Computed values

La2Bi (I4/mmm), (100) surface, 9.3 Å film by PBEsol => mean distance to the nearest neighbour 3.268 Å, distance between the film's outermost nuclei 7.545 Å, shortest distance between two atoms 3.151 Å
ordered Sn0.25Si0.25Ge0.5(10-10) surface (P63mc), H-capped slab of thickness 7.1 Å by PBEsol => distance between the film's outermost nuclei other than H 5.977 Å, shortest distance between two atoms other than H 2.409 Å
InNaO6Si2 clinopyroxene by PBE0 => computed band gap 6.03 eV
AsNbPTa (Imm2), substitutional Ti impurity at the Nb site (Ti_Nb), 20% Ti-doped by optB88-vdW => density of states within about 0.4 eV of the Fermi level 0.302 states/eV per atom
trigermanium tetranitride, thin film exposing the (0001) face, around 8 Å in thickness by RPBE => electron affinity 4.96 eV
Cl3HfI3Rb2 (Fmm2) by SevenNet-0 (machine-learned potential) (remark: doubtful: the cell and its end members may not have kept one structure) => energy of mixing from Rb2HfCl6 and Rb2HfI6 in the Fm-3m structure -1.969 meV/atom
IrLaSi3 (I4mm), neutral Ir antisite on the Si site (Ir_Si) (5-fold site), simulation box of 25 atoms by PBEsol => density of states within about 0.4 eV of the Fermi level 0.345 states/eV per atom
diantimony tritelluride (R-3m), nanosheet, layer count 3 by HSE06 => electron affinity 4.29 eV